compound; symmetry; case; theory; result
BaDyCuTe3; Cmcm; -; r2SCAN+rVV10 shifted to the HSE06 gap; "n(0) 2.84; electronic contribution to the dielectric constant 8.08; index of refraction at 589 nm 3.25; birefringence in the long-wavelength limit 0.095; optical anisotropy Δn (589 nm) 0.103; direct absorption onset at α = 1 μm⁻¹ 1.87 eV"
La2Ni2Ru; C2/c; 99Ru Mössbauer spectrum; r²SCAN; "δIS (Ru, rel. to Ru metal) 0.06 mm/s; eQV_zz(Ru) 0.64 mm/s; principal component of the electric field gradient at the ruthenium site 8.22 ×10²¹ V/m²; ruthenium electric field gradient (EFG) asymmetry parameter 0.83"